Simulation summary

CaY<sub>2</sub>HfN<sub>4</sub> in P2/m, monoclinic by r2SCAN → mean Bader atomic volume of calcium 11.0 Å^3, mean Bader atomic volume of yttrium 12.8 Å^3, mean Bader atomic volume of hafnium 11.5 Å^3, mean Bader atomic volume of nitrogen 15.5 Å^3
La<sub>2</sub>Al<sub>2</sub>Se in R-3m, rhombohedral by r²SCAN+rVV10 → principal component of the electric field gradient at the lanthanum site 1.87 ×10²¹ V/m², La quadrupolar asymmetry parameter η<sub>Q</sub> 0.00, La quadrupolar coupling magnitude 9.29 MHz, highest ν<sub>NQR</sub>(La) 1.99 MHz, principal component of the electric field gradient at the aluminum site 0.23 ×10²¹ V/m², Al quadrupolar asymmetry parameter η<sub>Q</sub> 0.00
Y<sub>3</sub>RuGe<sub>3</sub> in C2/m, monoclinic by r2SCAN → average QTAIM charge of Y 1.58 e, average QTAIM charge of Ru -1.02 e, average QTAIM charge of Ge -1.24 e
C<sub>3</sub>H<sub>4</sub>ON<sub>2</sub>S in P-1, triclinic by r²SCAN+rVV10 → number of electrons in occupied 2p states per N atom 3.7, band center ε_2p − E<sub>VBM</sub> of occupied N states -6.44 eV, number of electrons in occupied 3p states per S atom 4.4, band center ε_3p − E<sub>VBM</sub> of occupied S states -1.49 eV
AuSCl in P-1, triclinic by r²SCAN+rVV10 → volume per atom 24 Å^3/atom
La<sub>2</sub>Mg in I4/mmm, tetragonal by r2SCAN → E<sub>form</sub> -0.1 eV/atom
Y6AuTe3S2 in C2/m by r²SCAN+rVV10 → unscreened free-carrier plasma energy ħω_p 2.38 eV, first (lowest) plasmon energy 15.76 eV, solar absorptance of an opaque sample 56 %, light transmittance τ<sub>v</sub> of a 10 nm layer 52 %, hyperbolic spectral bandwidth Δ(ħω) 0.00 eV, average interband ε₂ between 800 and 2500 nm 24
K2Zn(SO4)2·6H2O in P21/c by r2SCAN → K/G 2.40, longitudinal wave velocity 4.39 km s⁻¹, shear wave velocity 2.27 km s⁻¹, average elastic wave velocity v<sub>m</sub> 2.54 km s⁻¹, θ<sub>D</sub> 347 K, minimum phonon thermal conductivity 1.0 W m⁻¹ K⁻¹
Pt2InSn in Pmmn by r2SCAN → ε<sub>2</sub>^inter(3 eV) 9.9, ε<sub>2</sub>^inter(5 eV) 8.5
L21 ScCo<sub>2</sub>Ge by r2SCAN → plasma energy 3.82 eV, rms Fermi velocity ⟨v_F²⟩^(1/2) 5.62 ×10⁵ m/s, ρ<sub>0λ</sub> product 19.5 ×10⁻¹⁶ Ω m²
Co<sub>2</sub>Ni in Cmcm, orthorhombic by r2SCAN → 450 nm reflectance 69 %, 550 nm reflectance 70 %, 633 nm reflectance 69 %, 650 nm reflectance 69 %
Sc<sub>5</sub>Pd<sub>2</sub>Al<sub>4</sub> in Pbam, orthorhombic by r2SCAN → plasma energy 2.91 eV, rms Fermi velocity ⟨v_F²⟩^(1/2) 3.17 ×10⁵ m/s, ρ<sub>0λ</sub> product 21.1 ×10⁻¹⁶ Ω m², minimum plasma frequency 1.64 eV, maximum plasma energy ħω_p 4.12 eV, resistivity scaling figure of merit ρλ for the best axis 13.3 ×10⁻¹⁶ Ω m²
MnGe<sub>2</sub> in I4/mcm, tetragonal by r2SCAN → bulk elastic modulus 88 GPa
Na<sub>2</sub>SiP<sub>2</sub> in Ibam, orthorhombic by HSE06 → theoretical E<sub>g</sub> 1.6 eV
Ni<sub>3</sub>Ir<sub>2</sub> in R-3m, rhombohedral by r2SCAN → unscreened free-carrier plasma energy ħω_p 6.58 eV, quasi-static Q<sub>LSPR</sub> (−ε<sub>1</sub>/ε<sub>2</sub>) at 633 nm 0.55, solar absorptance of an opaque sample 26 %, light transmittance τ<sub>v</sub> of a 10 nm layer 14 %, average interband ε₂ between 800 and 2500 nm 58
KPtSn3 in I4mm by r2SCAN → hyperbolic spectral bandwidth Δ(ħω) 0.00 eV, average interband ε₂ between 800 and 2500 nm 34